DFT results

| Crystal | Space group | Case | Method | Remark | Surface formation energy [J/m2] |
|---|---|---|---|---|---|
| Au₅Hf₃ (110) surface | P4/mmm | slab thickness = 12.4 Å | HSE06 | doubtful: it includes the strain energy of another functional's geometry | 1.3 |
| V3B3C | Cmcm | (001) surface, 4.4 Å film | r²SCAN+D3(BJ) | - | 4.1 |